Computed values

RhO* + * → Rh* + O* on Rh(100), with * a surface site | harmonic transition-state theory on r2SCAN+rVV10//rev-vdW-DF2 (remark: the same calculation in rev-vdW-DF2 missed its lab check on barriers) | 200 °C forward rate constant, log10(k/s⁻¹): 10.4 | 300 °C forward rate constant, log10(k/s⁻¹): 10.8 | 400 °C forward rate constant, log10(k/s⁻¹): 11.2 | log₁₀(k_−1/s⁻¹), reverse step, per site with θ = 1 for each reacting adsorbate, T = 300 °C: 9.1